Simulation summary

| Compound | Symmetry | System | Functional | Remark | Work function Φ [eV] |
|---|---|---|---|---|---|
| Ti5Au2Al | I4/mmm | (100) surface, 10.0 Å film | optB88-vdW | - | 4.2 |
| monoclinic Co₂Zr₂Sc₃ | C2/m | (001) face, 22.3 Å thin film | PBEsol | - | 2.8 |
| rhombohedral InPd₄Sc₂Y | R3̄m | (101̄0) face, 5.4 Å thin film | LDA | - | 3.3 |
| tetragonal AlIr₂TaSr | I4̄m2 | (100) face, 6.3 Å thin film | mTASK | - | 3.2 |
| V₂TiC₂ | - | (112̄0)-oriented film, ≈7-Å-thick layer with the outermost Ti substituted by Cr, indices in the ordered crystal's lattice basis | r2SCAN | doubtful | 4.0 |
| orthorhombic Ni₂CaP₄ | Fddd | (100) face, 6.4 Å thin film | HSE06 | - | 4.4 |
| orthorhombic AlCoNb | Pnma | (100) face, 12.1 Å thin film | PBEsol | - | 4.4 |
| monoclinic YLa₅As₆ | C2/m | (010) face, 19.3 Å thin film | r2SCAN | - | 3.3 |